Computed values

Crystal; Space group; System; Functional; Remark; Result
Si2Ti; Fddd; Re interstitial migration, axes a < b < c; RPBE on r2SCAN geometries; not checked against measurements; "Em along [1-10] 0.83 eV; activation energy for migration in three dimensions 0.89 eV; highest saddle-point energy along the Re diffusion path relative to bulk Re 3.70 eV; ΔE (true interstitial − most stable form, on a host atom's site) 0.20 eV; migration barrier for purely interstitial diffusion, without occupying a host lattice site 0.63 eV"
α-cristobalite SiO2(101) with 4.9 single silanols per nm²; -; "band of the N-C stretch of CH3 bonded to N (mixed with the C-C stretch of CH3 bonded to C; one mode per cell) at the reacting site before the step O-Hf(NEtMe)(OH)2* + H2O → O-Hf(OH)3* + HNEtMe (earlier: Hf(NEtMe)4 binds at O-H and loses NEtMe as HNEtMe, then H2O replaces the grafted group's NEtMe with OH, releasing HNEtMe (twice)), 1.6 nm² cell"; DFT-PBEsol; not checked against measurements; surface-normal component of the infrared intensity per cell 130 km/mol
clean (-111) facet of m-HfO2; -; band of the symmetric N-C stretch of CH3 bonded to N (one mode per cell) at the reacting site after the step SiMe3(NMe2) → SiMe3* + NMe2*, 1.3 nm² cell; DFT-PBEsol; "such values missed their lab check in r2SCAN+rVV10; the product may have lower forms"; ν̃_harm 890 cm-1
GaP; -; Nb incorporated on the Ga sublattice; r2SCAN with HSE06 band edges; less sure for a partly filled d or f shell; "(0/1+) CTL above the VBM 0.55 eV; (0/1+) CTL below the CBM 1.71 eV; (1-/0) CTL above the VBM 2.13 eV; (1-/0) CTL below the CBM 0.13 eV"
a Si dangling bond (backed by two O and one Si) near the interface of SiO2 on Si(001) (model 2); -; 0.9 Å into the amorphous SiO2 from interface 1, total charge 0, reaction: Si-Cl + H2O → Si-OH + HCl; HSE06 + transition-state theory with a kT/h prefactor; "one path at one site in one model; not checked against measurements"; "order of magnitude, log10(k/s⁻¹), of the forward rate with zero-point vibrational energy correction at 125 °C -4.9; order of magnitude, log10(k/s⁻¹), of the forward rate with zero-point vibrational energy correction at 400 °C 2.6; log10 of the backward rate constant in s⁻¹, including ZPE correction, at 125 °C -8.8; log10 of the backward rate constant in s⁻¹, including ZPE correction, at 400 °C 0.3"
germanium dangling bond with two Si back-bonds and one Ge back-bond near the SiO2/Si0.5Ge0.5(001) interface, Si0.5Ge0.5 relaxed; -; 0.5 Å into the Si0.5Ge0.5 from interface 2, total charge 0, reaction: Ge• + HCl → Ge-Cl + H; DFT-r2SCAN; "one path at one site in one model; the released atom ends up bonded, not free; not checked against measurements"; energy of reaction (final minus initial state) -0.69 eV
short-circuited capacitor of (001)-oriented monoclinic ZrO2 (space group P21/c) with (110)-oriented iridium electrodes; -; 8 cation planes thick, clamped to the polar phase's lattice, twofold axis a along the polar phase's long axis, fcc Ir strained to fit the film, abrupt single-domain model; r2SCAN+rVV10; not checked against measurements; out-of-plane E-field magnitude inside the film 0.0 MV/cm
polar Pca2₁ phase of HfO2 with 6.25 cat.% Sr and 6.25 cat.% Mo; -; stress-free, one quasi-random Hf28Sr2Mo2O64 cell; DFT (LDA); not checked against measurements; calculated bandgap (counting any defect levels) 1.9 eV
H–Ge(100)-2×1 (two H per dimer, one on each Ge); -; ordered monolayer of the alkene C8H7F9 (Ge-H* + R-CH=CH2 → Ge-CH2CH2R*, R = 1H,1H,2H,2H-perfluorohexyl), 3.13 molecules per nm², 2 per cell; rev-vdW-DF2; not checked against measurements; "energy of reaction per attached molecule starting from the unfunctionalised substrate and the gas (negative if downhill) -1.76 eV; energy change per unit area on reaction of the gas with the uncoated surface (negative if energy is released) -5.5 eV/nm²"
GaN; -; Mg incorporated on the Ga sublattice adjacent to Cd incorporated on the Ga sublattice, net spin 1 μB at charge -1 and 0 μB at charge -2; HISS; "the pair isn't bound at some charges; from an extrapolated curve; such barriers missed their lab check, and real ones can be far lower"; hole capture barrier Eb (classical, CCD, initial charge state q = -2) 0.45 eV
oxidation of the Al–Sb bond in the AlSb cluster model Al(OH)2(H2O)-SbH2 by H2O2 in aqueous solution; -; 3 further explicit waters, etchant at 1 mol/L, multistep oxidation; PBE0-D3(BJ)/SMD//B3LYP-D4; "this method missed its lab check; the metal has fewer neighbors than in many solids, so may react far more easily than its film; the metal may hold too few waters; ωB97M-V's barriers on metals are below measured ones"; "Δ‡G at 25 °C (greatest increase from the reactants or any preceding local minimum) 33.7 kJ mol⁻¹; lg(k/s⁻¹) per bond from Eyring theory at 25 °C and c(etchant) = 1 mol/L 6.9"
outward diffusion of O at the Si-terminated NiSi2(111) surface; -; the most weakly bound atom of an adsorbed layer of 5.9 O atoms/nm² (3 per cell), with the others left on the surface, from its most stable site up to 2.58 Å deep to that on the surface; RPBE on rescaled rev-vdW-DF2 geometries; "not checked against measurements; the layer reconstructs the surface, and other reconstructions may be lower; a whole plane shifted sideways, so it may depend on the slab's size; the saddle leads to a state with a displaced host atom; not the effective barrier, as the route passes a lower minimum that would trap the atom"; ETS − EIS without zero-point energy 0.08 eV